{"formula": "cubic Y2O3", "sg": "Ia-3", "case": "F on O's site next to a vacancy of O, charge 0, spin 1/2, about C1 symmetry, nucleus: Y with 5 O at 2.27 to 2.32 Å, 4.05 Å from the atom with the most spin", "xc": "PBEsol on HSE06 geometries", "remark": "hardly checked against measurements for such a metal; the orbital term is left out, and may be large; the isotropic part lacks core polarization", "isotropic ⁸⁹Y hyperfine coupling a [MHz]": -33.5, "axial ⁸⁹Y hyperfine coupling b (A∥ = a + 2b) [MHz]": -2.27}